## Cs2BaSrTe2F2 (P4mm, #99)
PBEsol results
shear modulus (VRH average): 7.59 GPa
isotropic Young's modulus in the Voigt–Reuss–Hill (VRH) scheme: 20.83 GPa
highest Gamma-point phonon wavenumber of the calculated cell: 231.9 cm^-1
Poisson's ratio from the Hill-averaged bulk and shear moduli: 0.371

## Cr2Co (I4/mmm), Rh substituting for Co, 1 in 9
r²SCAN results
mean density of states in a window of roughly ±0.4 eV centred on E_F: 0.832 states/eV per atom

## In3AlSbAs3 (Amm2, #38)
r²SCAN results
average distance from As to its 4 nearest neighbors: 2.624 Å

## Sc2Te3 (scandium(III) telluride) (Immm, #71), (010)-oriented surface, 17.3 Å thick film
PBEsol results
surface formation energy: 0.34 J m⁻²

## Ta3W3Mo (R3m), neutral Ta vacancy (next to 2 Ta and 6 W), 28-atom cell
HSE06 results
mean density of states in a window of roughly ±0.4 eV centred on E_F: 0.560 states/eV per atom

## MnPt5Ni6 (Cmmm, #65), (010)-oriented surface, 11.2 Å thick film
PBEsol results
surface formation energy: 2.31 J m⁻²

## Fr4RbBr5 (Immm, #71)
PBEsol results
Debye characteristic temperature from elastic data: 98.19 K

## RuO2 (ruthenium dioxide) (C2/m, #12), substitutional N on the O site (site 1 of 3), sublattice concentration 1/24
r²SCAN results
energy of substitution: 2.28 eV

## Bi3Te2Se2 (C2/m, #12)
LDA results
K_0: 35 GPa

## Pd2AuSe3 (P-3m1, #164), substitutional Bi on the Au site, sublattice concentration 1/6
rev-vdW-DF2 results
remark: doubtful: it includes the strain energy of another functional's geometry
energy of substitution: -1.02 eV

## W2IrCo (P4/mmm)
PBEsol results
mean density of states in a window of roughly ±0.4 eV centred on E_F: 0.594 states/eV per atom

## orthorhombic copper germanate
PBEsol+DMFT results
largest paramagnetic-state d-shell local moment at long times: 0.864 Bohr magnetons
maximum instantaneous local moment of a d shell: 0.941 Bohr magnetons